Computed values

When MgZn5O6 (Cm, #8) is calculated with rigid-ion Morse (force field), the lowest optical-branch frequency at the BZ center (negative for an imaginary mode) is 97.10 cm-1.

We ran DFT-PBEsol on TiO2 (P3221) and found that its lowest optical-branch frequency at the BZ center (negative for an imaginary mode) is 16.91 cm-1, its one-third of the trace of the high-frequency dielectric tensor is 3.664, its long-wavelength index of refraction (isotropic average) is 1.914 and its optical anisotropy Δn (ne − no) is 0.036. Experiment gives TiO2 (phase not stated) a refractive index of 2.586 and a size of the birefringence of 0.287 (single crystal). Experiment gives TiO2 (rutile, P42/mnm) an electronic permittivity of 7.37 (weighted mean over directions).

We ran PET-OMat-S (machine-learned potential) on ordered Cd0.75Zn0.25Se (R-3m, #166) and found that its lowest optical-branch frequency at the BZ center (negative for an imaginary mode) is -52.25 cm-1.

We ran DFT-PBEsol on Ba2GaTaO6 (P4/mmm) and found that its lowest optical-branch frequency at the BZ center (negative for an imaginary mode) is 90.11 cm-1 and its one-third of the trace of the high-frequency dielectric tensor is 5.190.

We ran DFT-PBEsol on Cd2SnS3 (P-3m1) and found that its lowest optical-branch frequency at the BZ center (negative for an imaginary mode) is 66.84 cm-1.

We ran DFT-PBEsol on CuPt-ordered In0.5Ga0.5P and found that its lowest optical-branch frequency at the BZ center (negative for an imaginary mode) is 62.73 cm-1.

We ran MACE-MPA-0 (machine-learned potential) on ScCuTi2O6 (I-42m) and found that its lowest optical-branch frequency at the BZ center (negative for an imaginary mode) is -256.4 cm-1.

We ran PET-OMat-S+D3(BJ) (machine-learned potential) on ordered InSe0.25S0.75 (P3m1, #156) and found that its lowest optical-branch frequency at the BZ center (negative for an imaginary mode) is 19.97 cm-1.

When NiSi2 (Fm-3m) (+1.5% shear strain between [001] and [110]) is calculated with DFT-PBE, the lowest optical-branch frequency at the BZ center (negative for an imaginary mode) is 291.1 cm-1.

When Ca2TiSnO6 (Pmm2, #25) is calculated with rigid-ion Morse (force field) (remark: doubtful), the lowest optical-branch frequency at the BZ center (negative for an imaginary mode) is 72.57 cm-1.

When CdCl2-type NiCl2 (R-3m, #166) (pressure: 3 GPa) is calculated with DFT (LDA), the lowest optical-branch frequency at the BZ center (negative for an imaginary mode) is 195.3 cm-1.

We ran DFT-PBE on fluorite-type SnO2 (Fm-3m) and found that its lowest optical-branch frequency at the BZ center (negative for an imaginary mode) is 292.5 cm-1.

When Ba2CaTi3O9 (Amm2, #38) is calculated with MACE-MPA-0+D3(BJ) (machine-learned potential), the lowest optical-branch frequency at the BZ center (negative for an imaginary mode) is -74.29 cm-1.

When InAlTe2 (R-3m) is calculated with PET-MAD-S 1.6 (machine-learned potential), the lowest optical-branch frequency at the BZ center (negative for an imaginary mode) is 51.59 cm-1.

When CdCl2 (Pnnm) is calculated with DFT-PBEsol, the lowest optical-branch frequency at the BZ center (negative for an imaginary mode) is 52.35 cm-1, the one-third of the trace of the high-frequency dielectric tensor is 3.918 and the long-wavelength index of refraction (isotropic average) is 1.980. Experimentally, CdCl2 (R-3m) has a refractive index of 1.85 (at 589 nm, middle principal value).

When hexagonal Li3P (P6_3/mmc, #194) (biaxially strained by +3% in the (0001) plane, cell otherwise fixed) is calculated with DFT-r2SCAN, the lowest optical-branch frequency at the BZ center (negative for an imaginary mode) is 123.5 cm-1.

We ran DFT-PBEsol on InGa3N4 (P-4m2) (+1.2% biaxial strain in the (001) plane) and found that its lowest optical-branch frequency at the BZ center (negative for an imaginary mode) is 108.5 cm-1.

We ran MACE-MPA-0 (machine-learned potential) on VTa2C3 (P-3m1, #164) and found that its lowest optical-branch frequency at the BZ center (negative for an imaginary mode) is 72.18 cm-1.

When Na3Cl2I (P-3m1, #164) (biaxially strained by +0.8% in the (0001) plane) is calculated with DFT-PBE, the lowest optical-branch frequency at the BZ center (negative for an imaginary mode) is 57.67 cm-1 and the one-third of the trace of the high-frequency dielectric tensor is 2.824.

We ran DFT-PBE on MoPb2 (P6_222, #180) and found that its lowest optical-branch frequency at the BZ center (negative for an imaginary mode) is 44.14 cm-1.

When ordered Mg0.25Zn0.75O (P-4m2, #115) is calculated with DFT-PBEsol, the lowest optical-branch frequency at the BZ center (negative for an imaginary mode) is 101.1 cm-1.

When Mg5ZnO6 (P31m, #157) (pressure: 10 GPa) is calculated with DFT-PBEsol, the lowest optical-branch frequency at the BZ center (negative for an imaginary mode) is 157.1 cm-1, the one-third of the trace of the high-frequency dielectric tensor is 3.183, the long-wavelength index of refraction (isotropic average) is 1.784 and the optical anisotropy Δn (ne − no) is 0.030.

When SnGeSi2O8 (Cmmm) is calculated with DFT-PBE, the lowest optical-branch frequency at the BZ center (negative for an imaginary mode) is 151.4 cm-1.

When Zn3SiS (P3m1, #156) is calculated with MACE-MPA-0 (machine-learned potential), the lowest optical-branch frequency at the BZ center (negative for an imaginary mode) is 34.25 cm-1.

We ran MACE-MPA-0 (machine-learned potential) on ZnFeO2 (P4/mmm, #123) and found that its lowest optical-branch frequency at the BZ center (negative for an imaginary mode) is 119.6 cm-1.

We ran DFT-PBEsol on BaCaTiO4 (I4mm) and found that its lowest optical-branch frequency at the BZ center (negative for an imaginary mode) is -100.8 cm-1, its one-third of the trace of the high-frequency dielectric tensor is 5.238, its long-wavelength index of refraction (isotropic average) is 2.289 and its optical anisotropy Δn (ne − no) is -0.046.

When IrCuAl (F-43m) is calculated with DFT-PBE, the lowest optical-branch frequency at the BZ center (negative for an imaginary mode) is 167.3 cm-1.

When B1 YSe (biaxially strained by -3% in the (001) plane) is calculated with DFT-PBEsol, the lowest optical-branch frequency at the BZ center (negative for an imaginary mode) is 200.8 cm-1.

We ran PET-OMAD-S (machine-learned potential) on ordered In0.5Ga1.5O3 (R3, #146) ([0001] axis strained uniaxially by -1.2%) and found that its lowest optical-branch frequency at the BZ center (negative for an imaginary mode) is 139.9 cm-1.

We ran PET-OMat-S (machine-learned potential) on VMoN2 (P-3m1, #164) and found that its lowest optical-branch frequency at the BZ center (negative for an imaginary mode) is 200.4 cm-1.

When zinc-blende FeN (F-43m) (-0.8% uniaxial strain along [110]) is calculated with DFT-PBEsol, the lowest optical-branch frequency at the BZ center (negative for an imaginary mode) is 649.7 cm-1.

When anatase-type ZrO2 (I41/amd) is calculated with DFT-PBE, the lowest optical-branch frequency at the BZ center (negative for an imaginary mode) is 132.8 cm-1, the one-third of the trace of the high-frequency dielectric tensor is 4.437, the long-wavelength index of refraction (isotropic average) is 2.107 and the optical anisotropy Δn (ne − no) is -0.048. In the lab, ZrO2 (phase not stated) shows an electronic permittivity of 4.8 (from refractive index squared), a refractive index of 2.13 and a size of the birefringence of 0.07.